Compound	Symmetry	Method	Formation energy from the elements [eV/atom]
La2MnH7	P3m1	PBE	-0.42